rev-vdW-DF2 predicts that the AlH2* + CuCl* → AlH2Cl* + Cu* step on the (101) facet of θ-phase CuAl2 with Al/Cu termination has a r(Cu···Cl) of the scissile bond in the transition structure of 2.52 angstrom, a length of the forming Al-Cl bond in the transition state of 2.94 angstrom, an imaginary frequency of the transition state (magnitude, rigid slab) of 73 cm⁻¹, a transition-state net Bader charge of the adsorbate of -1.12 e and a zero-point vibrational energy correction to the forward reaction barrier of 0.00 eV.